DFT results

Compound, Symmetry, Case, Functional, Remark, Result
rhombohedral BaSrPtZn, R3m, -, PBEsol, -, formation energy -0.5 eV/atom
cubic ZrCuGa, F-43m, "neutral V_Cu, 48-atom cell", r2SCAN, -, density of states within about 0.4 eV of the Fermi level 0.361 states/eV per atom
monoclinic Ag3Al5, P2/m, "neutral V_Al (next to 3 Ag and 9 Al), 32-atom cell", PBEsol, -, density of states within about 0.4 eV of the Fermi level 0.327 states/eV per atom
Ni3Te2Se4, C2/m, "(010) surface, 3.7 Å film", r2SCAN, -, work function 4.9 eV
CdI2-type silicon disulfide, -, "Ni_Si, 1 in 9", LDA, doubtful: it includes the strain energy of another functional's geometry, substitution energy 0.6 eV
tetragonal Ca5RhPd4 (110), P4/mmm, 9.9 Å film, HSE06, -, calculated band gap 0.0 eV
ScHf2Al9, P4/mmm, -, r2SCAN, -, density of states within about 0.4 eV of the Fermi level 0.352 states/eV per atom
monoclinic HfTiTe4, P2/m, -, rVV10, -, density of states within about 0.2 eV of the Fermi level 0.413 states/eV per atom; shear modulus (Hill average) 19.46 GPa; Young's modulus (Hill average) 48.47 GPa; Poisson's ratio (Hill average) 0.246
LaLu3O6, Cm, -, PBEsol, -, shear modulus (Hill average) 53.29 GPa; Young's modulus (Hill average) 141.8 GPa; energy of mixing from Lu2O3 and La2O3 in the P-3m1 structure 19.87 meV/atom; Poisson's ratio (Hill average) 0.330; longitudinal speed of sound in a polycrystal 4.751 km/s; transverse speed of sound in a polycrystal 2.392 km/s
tetragonal NiCuTe (001), P4/nmm, 17.3 Å film, rVV10, -, work function 4.4 eV
tetragonal RhPt2Ni5, I4/mmm, -, HISS, -, magnetic moment 0.8 μB/atom
tetragonal NiCu4Al5 (101), P4/mmm, 5.8 Å film, mBEEF, doubtful: it includes the strain energy of another functional's geometry, surface energy 1.7 J/m2
orthorhombic InBiO4, Cmmm, -, r2SCAN+D3(BJ)-ATM, -, volume 13 Å³/atom
triclinic W2RuSe4, P-1, -, r2SCAN, -, hole mass (harmonic mean over directions) 0.790 m_e
ReO3-type calcium hexafluorozirconate (001), -, 12.8 Å film, r2SCAN, -, electron affinity 2.6 eV
orthorhombic Ti2AgAu3, Imma, -, r2SCAN, -, density 12.87 g/cm³; mean distance to the nearest neighbour 2.756 Å; lattice constant a 4.720 Å; lattice constant b 4.722 Å; lattice constant c 18.41 Å; mean distance from Ag to its 12 nearest neighbours 2.975 Å
orthorhombic Mg2Ga4SnGeN8, Amm2, -, DD-RSH-CAM, -, calculated band gap 2.3 eV
hexagonal YScPt (10-10), P-62m, 6.1 Å film, r2SCAN, -, mean distance to the nearest neighbour 2.743 Å; distance between the film's outermost nuclei 4.928 Å; shortest distance between two atoms 2.569 Å
triclinic Hf3TiSe8, P1, -, PBEsol, doubtful: the gap is so narrow that the bands may be inverted, hole mass (harmonic mean over directions) 0.243 m_e
monoclinic Hf6C3O2, C2/m, -, PBEsol, -, bulk modulus 212 GPa
Ag4In5, -, "(100) surface slab, about 10 Å thick, with Au for the outermost In", TM, -, calculated band gap 0.0 eV
triclinic SnGeSi2O8, P1, -, r2SCAN, doubtful, hole mass (harmonic mean over directions) 2.916 m_e
L12 Fe3Pt (311), -, 5.5 Å film, PBEsol, -, work function 4.5 eV
CaCo2Si2, -, "(100) film, about 10 Å thick", PBEsol, -, calculated band gap 0.0 eV